Within r²SCAN, Tm4Ge3Si [Pmm2] is found to have a bulk modulus of 94 GPa.

Within r2SCAN+rVV10, Sr2PtGe [P21/m] is found to have a bulk modulus of 48 GPa.

Within r2SCAN+U, PbFe2(AsO4)2(OH)2 [Cc] is found to have a bulk modulus of 98 GPa.

Within r2SCAN+U, Ba7BiTi20O36 [P1] is found to have a bulk modulus of 140 GPa.

Mn3WO6 [R3] was studied in r2SCAN+U, where its bulk modulus equals 144 GPa.

Ni(C2H3N)2Br2·4H2O [P21/c] was studied in r2SCAN+rVV10, where its bulk modulus equals 17 GPa.

Y2TlPb3 [Amm2] was studied in r²SCAN, where its bulk modulus equals 54 GPa.

Within GGA-PBEsol, HfZr3N2 [P-3m1] is found to have a bulk modulus of 161 GPa.

MgTi2O2(PO4)2 [P21/c] was studied in r²SCAN, where its bulk modulus equals 113 GPa.

MnNi3Ga [C2/m] was studied in r²SCAN, where its bulk modulus equals 174 GPa.

Within r²SCAN, anti-Ruddlesden–Popper Ca4Bi2O is found to have a bulk modulus of 49 GPa.

BaPdTl3 [I4mm] was studied in r²SCAN, where its bulk modulus equals 46 GPa.

Within r²SCAN, Al2S3 [Cc] is found to have a bulk modulus of 39 GPa.

Within r2SCAN+U, LiY5Mo2O12 [Cm] is found to have a bulk modulus of 163 GPa.

La2Mo2C3 [C2/m] was studied in r²SCAN, where its bulk modulus equals 134 GPa.

Within r²SCAN, LiSrPd2As2 [P-3m1] is found to have a bulk modulus of 77 GPa.

Ti2ZnIn [P4/mmm] was studied in r²SCAN, where its bulk modulus equals 105 GPa.

Within r²SCAN, BaSr2O3 [P-3m1] is found to have a bulk modulus of 86 GPa.

ScIr2Ga7 [I4/mmm] was studied in r2SCAN+rVV10, where its bulk modulus equals 116 GPa.

MnCu4Sn [F-43m] was studied in r²SCAN, where its bulk modulus equals 126 GPa.

Zr4CuGe [I422] was studied in r²SCAN, where its bulk modulus equals 117 GPa.

HgCd2Se3 [Cc] was studied in r2SCAN+rVV10, where its bulk modulus equals 54 GPa.

Within r2SCAN+rVV10, InGe2Bi [I-42d] is found to have a bulk modulus of 49 GPa.

CsNa5Bi2 [P3m1] was studied in r2SCAN+rVV10, where its bulk modulus equals 13 GPa.